1. FeNiRhZn (space group F-43m): r2SCAN (remark: elastically unstable) elastic constant (C11) 163 GPa, elastic constant (C12) 198 GPa, elastic constant (C44) 116 GPa
2. Bi3 Ni1 (space group #62): r²SCAN+rVV10 elastic constant (C11) 58.5 GPa, elastic constant (C13) 28.7 GPa